Calculated properties

Crystal & System & Theory & Remark & Monolayer thickness (from the uncoated surface's top atom to the molecules', not counting H) [Å] \\
\hline
bare (111)-oriented copper surface & ordered monolayer of the phosphonic acid C6H2F5O3P (R-PO(OH)2 → RPO3H* + ½ H2, R = pentafluorophenyl), 2.6 molecules per nm², 1 per cell & rev-vdW-DF2 & this kind of calculation missed its lab check & 7.1 \\
Al$_2$O$_3$(0001) (α phase, clean surface) & ordered monolayer of the phosphonic acid C6H7O3P (R-PO(OH)2 → RPO3H* + H*, R = phenyl, H* on a surface anion), 2.56 molecules per nm², 1 per cell & rev-vdW-DF2 & this kind of calculation missed its lab check; protons moved, so the layer isn't quite the equation's product; includes a rearrangement of the surface & 7.3 \\